{"compound": "V_O+H near the interface of Al2O3 and As-terminated In0.5Ga0.5As(001)", "system": "2.8 Å deep in a-Al2O3 from interface 1 (top As-terminated (001) surface of In0.5Ga0.5As)", "method": "TASK", "remark": "one site in one model; a metastable level in HSE06; includes a wider rearrangement of the stack; the same calculation in HSE06 missed its lab check", "E(0/-1) − EV, with EV of In0.5Ga0.5As [eV]": 0.04}